First-principles data

According to r²SCAN+rVV10, Sn2P2S6 in R-3 has a D_calc of 3.39 g cm⁻³, an E_compound − E_competing phases of 65 meV per atom and a cohesive energy per atom of 3.61 eV per atom. As measured, Sn2P2S6 (monoclinic, second modification) has a density of 3.56 g/cm³.
At the optB86b-vdW level, TlC2N3 in Cmcm shows a D_calc of 4.46 g cm⁻³ and an E_compound − E_competing phases of 277 meV per atom.
According to r2SCAN meta-GGA, half-Heusler BiMgLi has a D_calc of 5.13 g cm⁻³, an E_compound − E_competing phases of -80 meV per atom and a cohesive energy per atom of 2.40 eV per atom.
According to r2SCAN meta-GGA, SnHg₃Li₄ in Im-3m, #229 has a D_calc of 8.46 g cm⁻³, an E_compound − E_competing phases of 11 meV per atom, a cohesive energy per atom of 1.73 eV per atom and a total DOS at the Fermi energy of 0.30 per eV per atom.
At the r2SCAN meta-GGA level, Ga₂InS₃ in Cm, #8 shows a D_calc of 4.02 g cm⁻³, an E_compound − E_competing phases of 14 meV per atom and a cohesive energy per atom of 3.56 eV per atom.
According to r²SCAN+rVV10, zinc-blende CuCl in F-43m has a D_calc of 4.36 g cm⁻³ and a cohesive energy per atom of 3.30 eV per atom. As measured, CuCl (F-43m) has a density of 4.14 g/cm³ (cubic, 298 K) and a cohesive energy of 3.094 eV per atom.
According to vdW-DF-cx, As₂Te₂S in R-3m, #166 has a D_calc of 5.84 g cm⁻³.
According to r2SCAN meta-GGA, Pb3MgTa2O9 in P3m1 has a D_calc of 9.60 g cm⁻³ and a cohesive energy per atom of 5.84 eV per atom. When Pb3MgTa2O9 (cubic perovskite, Pm-3m) is measured, the density is 9.65 g/cm³ (single crystal).
At the r²SCAN+rVV10 level, Y₃C₃SBr in C2/m, #12 shows a D_calc of 4.66 g cm⁻³, an E_compound − E_competing phases of 4 meV per atom, a cohesive energy per atom of 6.36 eV per atom and a total DOS at the Fermi energy of 0.24 per eV per atom.
According to r2SCAN meta-GGA, Ni₁₂Lu₂P₇ in P-6, #174 has a D_calc of 8.39 g cm⁻³, an E_compound − E_competing phases of -8 meV per atom, a cohesive energy per atom of 5.00 eV per atom and a total DOS at the Fermi energy of 0.47 per eV per atom.
At the DFT (PBEsol) level, Be₂BaSiP in I4mm, #107 shows a D_calc of 3.98 g cm⁻³ and a total DOS at the Fermi energy of 0.19 per eV per atom.
At the r²SCAN+rVV10 level, AlYI in P-3m1, #164 shows a D_calc of 4.50 g cm⁻³, an E_compound − E_competing phases of 4 meV per atom, a cohesive energy per atom of 4.22 eV per atom and a total DOS at the Fermi energy of 0.35 per eV per atom.
At the r²SCAN+rVV10 level, yttrium(III) chloride in P6₃/m, #176 shows a D_calc of 3.45 g cm⁻³ and a cohesive energy per atom of 4.77 eV per atom. Experiment gives YCl3 (C2/m) a cohesive energy of 4.64 eV per atom (heats of formation). Experiment gives YCl3 (monoclinic, C2/m) a density of 2.61 g/cm³ (298 K, X-ray density).
At the r²SCAN+rVV10 level, RbB₂F₇ in C2, #5 shows a D_calc of 2.92 g cm⁻³, an E_compound − E_competing phases of 8 meV per atom and a cohesive energy per atom of 5.13 eV per atom.
At the DFT (PBEsol) level, PdHf₄H₂ in I4/mmm, #139 shows a D_calc of 12.95 g cm⁻³ and a total DOS at the Fermi energy of 0.70 per eV per atom.
According to r2SCAN meta-GGA, SrCa₂O₆ in I4/mmm, #139 has a D_calc of 3.85 g cm⁻³, an E_compound − E_competing phases of 86 meV per atom and a cohesive energy per atom of 4.61 eV per atom.
According to r2SCAN meta-GGA, ReTa₄P₅ in I4/m, #87 has a D_calc of 11.05 g cm⁻³, an E_compound − E_competing phases of 602 meV per atom, a cohesive energy per atom of 5.93 eV per atom and a total DOS at the Fermi energy of 0.45 per eV per atom.
According to r2SCAN meta-GGA, Cu₄La₅P₄O₄Cl₂ in I4/mmm, #139 has a D_calc of 5.94 g cm⁻³, an E_compound − E_competing phases of 2 meV per atom, a cohesive energy per atom of 5.48 eV per atom and a total DOS at the Fermi energy of 0.22 per eV per atom.
At the r2SCAN meta-GGA level, Cs₃CO₃F in R-3c, #167 shows a D_calc of 4.39 g cm⁻³, an E_compound − E_competing phases of 11 meV per atom and a cohesive energy per atom of 4.50 eV per atom.
According to r2SCAN meta-GGA, InCd₂Dy in P4/mmm, #123 has a D_calc of 8.83 g cm⁻³, an E_compound − E_competing phases of 15 meV per atom and a total DOS at the Fermi energy of 0.63 per eV per atom.
According to r²SCAN+rVV10, PdTl₂Br₃F in Amm2, #38 has a D_calc of 6.53 g cm⁻³, an E_compound − E_competing phases of 21 meV per atom and a cohesive energy per atom of 3.04 eV per atom.
According to r²SCAN+rVV10, Ni₂LaP₂ in I4/mmm, #139 has a D_calc of 6.92 g cm⁻³, an E_compound − E_competing phases of 11 meV per atom, a cohesive energy per atom of 5.30 eV per atom and a total DOS at the Fermi energy of 0.37 per eV per atom.
At the r²SCAN+rVV10 level, CrSeCl in Pmmn, #59 shows a D_calc of 4.31 g cm⁻³, an E_compound − E_competing phases of 21 meV per atom and a cohesive energy per atom of 3.75 eV per atom.
According to r2SCAN meta-GGA, fluorite-type gadolinium dihydride has a D_calc of 7.16 g cm⁻³, an E_compound − E_competing phases of -23 meV per atom, a cohesive energy per atom of 3.64 eV per atom and a total DOS at the Fermi energy of 0.23 per eV per atom. In experiments on it, the density is 7.08 g/cm³.